At the PBEsol at r²SCAN's lattice level, a pair made of Ca on the Ga site and B on the Ga site in wurtzite GaN [P6_3mc] (charge -1, Cs symmetry, local vibrational mode: the highest of 8 found about its light atoms, mainly a stretch of N-B) (remark: the structure may be metastable in r2SCAN) shows a ν_harm of 1053 1/cm.
At the DFT (r2SCAN) level, polar orthorhombic Hf0.5Zr0.5O2 (space group 29) with cation-site Sr at 3.12% and compensating O vacancies on 1.56% of the O sublattice (coherent with the (111) plane of the polar phase at -3% biaxial strain, in its own most stable orientation, one SQS supercell (Zr16Hf15SrO63)) (remark: not checked against measurements) shows an energy difference from the polar Pca2_1 film, E − E_film(Pca2_1) of -0.2 meV per formula unit.